DFT results

Task: estimate the DFT (r2SCAN) result for Ca$_2$ScPt$_7$Ge$_3$ (I$\bar{4}$m2).
Answer: shear modulus 45.3 GPa, Young's modulus 123 GPa, Poisson ratio 0.35, density 12 g/cm³, hydrostatic bulk modulus 140 GPa and universal anisotropy index 0.24